{"formula": "ClHTi4", "sg": "P2/m", "xc": "DFT (PBEsol)", "calculated Eg [eV]": 0.00}
{"formula": "GeBi2Se2Te2", "case": "sheet", "xc": "rVV10", "mean 2D Young's modulus [N/m]": 68.67}
{"formula": "GaIn5Se2Te4", "case": "ultrathin sheet, biaxial in-plane strain ε = +3%", "xc": "DFT (PBEsol)", "calculated direct gap Eg,dir [eV]": 1.167}
{"formula": "Al4CoCu3", "sg": "P3m1", "xc": "DFT (PBEsol)", "net magnetic moment μ [μ_B/atom]": 0.12}
{"formula": "Mn2Se4Zn", "sg": "Fd-3m", "xc": "DFT-LDA", "near-Fermi-level density of states (DOS, window half-width ≈ 0.4 eV) [states/eV per atom]": 0.688, "spin polarisation near the Fermi level [%]": -8.04, "max. atomic spin moment ms [Bohr magnetons]": 3.152}
{"formula": "SeTeZn2", "sg": "P3m1", "xc": "DFT (PBE)", "hole effective mass mh* harmonically averaged over directions [m₀]": 0.196, "G_Hill [GPa]": 23.54, "Young's modulus (Voigt–Reuss–Hill average) [GPa]": 60.93, "elastic tensor component C11 [GPa]": 82.21, "elastic tensor component C12 [GPa]": 35.94}
{"formula": "TaN", "sg": "P-62m", "xc": "DFT-LDA", "remark": "doubtful: the k-mesh, or the interpolation on it, may be too coarse", "near-Fermi-level density of states (DOS, window half-width ≈ 0.2 eV) [states/eV per atom]": 0.097}
{"formula": "hexagonal NiSe", "case": "+2% equibiaxial strain in (11-20), other strain components zero", "xc": "DFT (PBE)", "near-Fermi-level density of states (DOS, window half-width ≈ 0.2 eV) [states/eV per atom]": 0.626}
{"formula": "GaGeSbTe4", "case": "ultrathin sheet, biaxial in-plane strain ε = +3.6%", "xc": "rSCAN", "calculated direct gap Eg,dir [eV]": 0.559}
{"formula": "CdCoO3", "sg": "P4/mmm", "case": "started as P4/mbm", "xc": "LAK", "near-Fermi-level density of states (DOS, window half-width ≈ 0.4 eV) [states/eV per atom]": 0.413, "spin polarisation near the Fermi level [%]": -61.75, "max. atomic spin moment ms [Bohr magnetons]": 2.089}
{"formula": "AlO6Sc3", "sg": "R3", "xc": "SevenNet-0 (machine-learned potential)", "remark": "without LO-TO splitting", "highest phonon wavenumber at q = 0 (without LO–TO splitting) [cm-1]": 643}
{"formula": "MnTe2", "sg": "P63/mmc", "lab value": "MnTe2 (pyrite, Pa-3): ordered moment = 5 μB (for Mn)", "xc": "DFT (r2SCAN)", "near-Fermi-level density of states (DOS, window half-width ≈ 0.2 eV) [states/eV per atom]": 0.295, "spin polarisation near the Fermi level [%]": 86.21, "max. atomic spin moment ms [Bohr magnetons]": 3.405}
{"formula": "AlGa2N4Y", "sg": "Pm", "xc": "DFT (PBE)", "V/N [A^3/atom]": 13.0}
{"formula": "AgSe", "sg": "Pnma", "xc": "LAK", "calculated Eg [eV]": 0.80}
{"formula": "zinc-blende SZn", "sg": "F-43m", "case": "+0.5% uniaxial strain parallel to [110]", "xc": "PBE+D3(BJ)", "energy difference ΔE with respect to the unstrained lattice [meV/atom]": 0.127, "uniaxial stress (+ tensile, − compressive) [GPa]": 0.456}
{"formula": "GeSi7", "sg": "P-43m", "xc": "DFT (PBE)", "average electron effective mass [m₀]": 0.29}